Formula  Symmetry  System  Method  Remark  Result
MgZnGa2Al2O8  Imm2  -  DFT-LDA  doubtful  directionally averaged hole effective mass (harmonic mean) 1.960 mₑ
rhombohedral Ca$_3$Au$_4$  R$\bar{3}$  Ga$_{\mathrm{Au}}$ (site 1 of 3), 1 in 16  HSE06 hybrid DFT  -  density of electronic states g(E) within roughly 0.4 eV on either side of the Fermi level 0.375 states/eV per atom
GdPtSi  -  (110) slab, about 7 Å thick  DFT (PBEsol)  -  calculated band gap 0.00 eV
alpha-NbPd$_3$  -  Na$_{\mathrm{Pd}}$ (site 1 of 2), 1 in 27  DFT (PBEsol)  -  substitution energy 2.27 eV